adsorbed cyclo-CH₂CH₂CH₂CHCH on the (110) surface of tungsten; detailed balance with unit sticking on RPBE//rev-vdW-DF2 (remark: the same calculation in rev-vdW-DF2 missed its lab check on binding energies); log10 k_des(200 °C) in s⁻¹: 10.5; log10 k_des(300 °C) in s⁻¹: 11.8; log10 k_des(400 °C) in s⁻¹: 12.7
MoOI4 adsorbed on Si-terminated hexagonal MoSi2(10-11); detailed balance with unit sticking on r²SCAN+rVV10//rev-vdW-DF2 (remark: the same calculation in rev-vdW-DF2 missed its lab check on binding energies); log10 k_des(200 °C) in s⁻¹: -27.1; log10 k_des(300 °C) in s⁻¹: -19.1; log10 k_des(400 °C) in s⁻¹: -13.5
CF₂CO(ads) on Ru(0001); detailed balance with unit sticking on r²SCAN+rVV10//rev-vdW-DF2 (remark: the same calculation in rev-vdW-DF2 missed its lab check on binding energies); log10 k_des(200 °C) in s⁻¹: -21.1; log10 k_des(300 °C) in s⁻¹: -14.2; log10 k_des(400 °C) in s⁻¹: -9.4
SiH₃Br(ads) on Mo(110); detailed balance with unit sticking on r²SCAN+rVV10//rev-vdW-DF2 (remark: the same calculation in rev-vdW-DF2 missed its lab check on binding energies; some starts fell apart, so it may be short-lived); log10 k_des(200 °C) in s⁻¹: -14.2; log10 k_des(300 °C) in s⁻¹: -8.9; log10 k_des(400 °C) in s⁻¹: -5.1